[LAK ΔSCF on r2SCAN geometries] amorphous In-Ga-Zn oxide (In:Ga:Zn = 3:1:2), metal atom (of those within 4 Å) whose 1s level changes most at an O vacancy (charge +2) (remark: not checked against measurements; a learned potential made the glass; without the cell's charged background, about 0.2 eV higher per unit of positive charge; some sites include a lasting rearrangement of the glass): ΔEB(Zn 2p) relative to the Zn average in the defect-free film (minimum of 9 Zn sites) = 0.45 eV, Zn 2p chemical shift with respect to the average Zn 2p binding energy in the defect-free film, highest of 9 sites where that atom is zinc = 0.97 eV, Zn 2p core-level shift (CLS) averaged over the 5 sites with 3 O as bonded neighbours and referenced to the mean Zn binding energy in the defect-free film = 0.71 eV, Zn 2p core-level shift (CLS) averaged over the 4 sites with 4 O as bonded neighbours and referenced to the mean Zn binding energy in the defect-free film = 0.50 eV
[LAK ΔSCF on r2SCAN geometries] amorphous InGaZnO4 of low density (5.24 g/cm³), Zn atom (neighbours O at 1.99, 2.03, 2.08 and 2.09 Å; H at 1.83 Å; nearest metal Zn at 2.93 Å; 1.83 Å from the defect) at interstitial H (charge -1; as H on metal; nearest metals Zn at 1.8 Å, In at 1.9 Å, Zn at 2.7 Å, Ga at 2.7 Å and In at 2.8 Å) (remark: not checked against measurements; a learned potential made the glass; usually not the lowest form at this charge; includes a lasting rearrangement of the glass; without the cell's charged background, about 0.2 eV higher per unit of positive charge): Zn 2p BE shift vs. mean Zn BE of the defect-free film = -0.35 eV
[HSE06 ΔSCF on r2SCAN geometries] amorphous indium gallium zinc oxide with an atomic ratio of In:Ga:Zn = 2:1:1, Zn atom (with a share of the trapped electrons; neighbours O at 1.93, 2.01 and 2.22 Å; nearest metal Ga at 2.37 Å; 4.56 Å from the defect) at an O vacancy holding one H (charge -1; as H on metal; the missing O was bonded to 3 In and 1 Ga; nearest metals In at 1.8 Å, In at 2.4 Å, Ga at 2.6 Å, In at 3.5 Å and In at 3.6 Å) (remark: not checked against measurements; a learned potential made the glass; it may ionize in a larger cell; metals trap two of the electrons, and in HSE06 such forms are almost never as stable as charge +1; includes a lasting rearrangement of the glass; without the cell's charged background, about 0.2 eV higher per unit of positive charge): Zn 2p BE shift vs. mean Zn BE of the defect-free film = -0.35 eV
[HSE06 ΔSCF] amorphous Al2O3 film on amorphous InGaZnO4, Zn atom (bonded to 3 O at 1.89 to 2.07 Å and 1 F at 2.09 Å; bonded to the added F; 1.8 Å into the amorphous InGaZnO4 from the interface) at an O vacancy with added F (charge +1; 2.3 Å into the amorphous InGaZnO4 from the interface) in a stack (remark: atoms' shifts narrowly missed their lab check; one small model of the interface): Zn 2p core-electron binding energy shift (ΔCEBE), zeroed at the interior average of the amorphous InGaZnO4 film without the defect = 0.92 eV
[r2SCAN ΔSCF] wurtzite ZnO, zirconium substitutional on zinc, charge +2, atom: Zn with 4 O at 1.93 to 2.08 Å, 3.3 Å from the defect (remark: such values missed their lab check, which had only other elements): change in zinc 2p binding energy from its perfect-crystal value = 1.04 eV, Zn 2p initial-state CLS vs. defect-free bulk = 1.08 eV, final-state relaxation contribution to the Zn 2p BE shift from the perfect-lattice value = -0.04 eV
[HSE06 ΔSCF on r2SCAN geometries] amorphous indium gallium zinc oxide with an atomic ratio of In:Ga:Zn = 4:2:3, Zn atom (neighbours O at 1.90, 1.97, 2.00 and 2.06 Å; nearest metal Zn at 3.18 Å; 2.22 Å from the defect) at interstitial H (charge +1; as a hydroxyl; nearest metals Zn at 2.2 Å, Zn at 2.6 Å, In at 2.6 Å, In at 2.7 Å and In at 2.8 Å) (remark: not checked against measurements; a learned potential made the glass; without the cell's charged background, about 0.2 eV higher per unit of positive charge): Zn 2p BE shift vs. mean Zn BE of the defect-free film = 0.04 eV
[LAK ΔSCF on r2SCAN geometries] amorphous indium gallium zinc oxide with an atomic ratio of In:Ga:Zn = 1:2:1, Zn atom (neighbours O at 1.98, 1.99, 2.16, 2.22 and 2.34 Å; nearest metal Ga at 3.22 Å; 2.44 Å from the defect) at interstitial H (charge +1; as a hydroxyl; nearest metals Ga at 2.4 Å, Ga at 2.4 Å, Zn at 2.4 Å, Ga at 2.7 Å and Zn at 2.9 Å) (remark: not checked against measurements; a learned potential made the glass; without the cell's charged background, about 0.2 eV higher per unit of positive charge): Zn 2p BE shift vs. mean Zn BE of the defect-free film = 0.41 eV
[HSE06 ΔSCF on r2SCAN geometries] amorphous In-Zn-O with In:Zn = 1:5, Zn atom (neighbours O at 1.92, 1.93, 1.93 and 1.99 Å; nearest metal Zn at 3.12 Å; 2.47 Å from the defect) at interstitial H (charge +1; as a hydroxyl; nearest metals Zn at 2.5 Å, Zn at 2.5 Å, Zn at 2.5 Å, Zn at 2.6 Å and Zn at 2.7 Å) (remark: not checked against measurements; a learned potential made the glass; without the cell's charged background, about 0.2 eV higher per unit of positive charge): Zn 2p BE shift vs. mean Zn BE of the defect-free film = -0.05 eV
[HSE06 ΔSCF on r2SCAN geometries] amorphous indium gallium zinc oxide with an atomic ratio of In:Ga:Zn = 1:3:2, Zn atom (neighbours O at 1.85, 1.90 and 1.93 Å; nearest metal Ga at 3.11 Å; 2.38 Å from the defect) at interstitial H (charge +1; as a hydroxyl; nearest metals Zn at 2.4 Å, Ga at 2.4 Å, In at 2.7 Å, Zn at 3.1 Å and In at 3.1 Å) (remark: not checked against measurements; a learned potential made the glass; without the cell's charged background, about 0.2 eV higher per unit of positive charge): Zn 2p BE shift vs. mean Zn BE of the defect-free film = 0.93 eV
[r2SCAN ΔSCF] amorphous Ga-Zn-O with Ga:Zn = 2:1, Zn atom (neighbours O at 1.93, 1.94, 1.98 and 2.06 Å; nearest metal Ga at 3.06 Å; 2.32 Å from the defect) at interstitial H (charge +1; as a hydroxyl; nearest metals Zn at 2.3 Å, Ga at 2.4 Å, Zn at 2.6 Å, Zn at 2.8 Å and Ga at 3.1 Å) (remark: not checked against measurements; a learned potential made the glass; without the cell's charged background, about 0.2 eV higher per unit of positive charge): Zn 2p BE shift vs. mean Zn BE of the defect-free film = 0.32 eV
[r2SCAN ΔSCF] amorphous indium gallium zinc oxide with an atomic ratio of In:Ga:Zn = 2:1:2, Zn atom (neighbours O at 1.94, 1.95 and 2.08 Å; H at 1.70 Å; nearest metal Zn at 2.75 Å; 1.7 Å from the defect) at interstitial H (charge -1; as H on metal; nearest metals Zn at 1.7 Å, In at 1.8 Å, In at 2.4 Å, In at 3.1 Å and Zn at 3.6 Å) (remark: not checked against measurements; a learned potential made the glass; usually not the lowest form at this charge; without the cell's charged background, about 0.2 eV higher per unit of positive charge): Zn 2p BE shift vs. mean Zn BE of the defect-free film = 0.07 eV
[HSE06 ΔSCF on r2SCAN geometries] amorphous indium gallium zinc oxide with an atomic ratio of In:Ga:Zn = 1:1:2, Zn atom (neighbours O at 1.90, 1.94, 1.98 and 2.07 Å; nearest metal Zn at 2.92 Å), pristine, quenched model 2 (remark: not checked against measurements; a learned potential made the glass): Zn 2p BE shift vs. mean Zn BE of the defect-free film = -0.54 eV
[HSE06 ΔSCF on r2SCAN geometries] amorphous indium gallium zinc oxide with an atomic ratio of In:Ga:Zn = 1:1:4, Zn atom (neighbours O at 1.88, 2.01 and 2.02 Å; H at 1.63 Å; nearest metal Zn at 2.72 Å; 1.63 Å from the defect) at an O vacancy holding one H (charge -1; as H on metal; the missing O was bonded to 1 Ga and 2 Zn; nearest metals Zn at 1.6 Å, Zn at 1.7 Å, Zn at 2.1 Å, Zn at 2.2 Å and Zn at 3.3 Å) (remark: not checked against measurements; a learned potential made the glass; it may ionize in a larger cell; metals trap two of the electrons, and in HSE06 such forms are almost never as stable as charge +1; includes a lasting rearrangement of the glass; without the cell's charged background, about 0.2 eV higher per unit of positive charge): Zn 2p BE shift vs. mean Zn BE of the defect-free film = 0.21 eV